Simulation summary

compound & functional & remark & result \\
\hline
interface between SiN0.52O1.22 and monolayer WS2 & dielectric-dependent PBE0 & a learned potential made the glass; this method failed its lab check & calculated E_g (insulator) 6.575 eV \\
interface between LaTaO4 and GaSb & r2SCAN with hybrid band edges & a learned potential made the glass; this method failed its lab check & conduction band discontinuity (LaTaO4 relative to GaSb) 2.009 eV; valence band discontinuity (hole barrier) 3.271 eV \\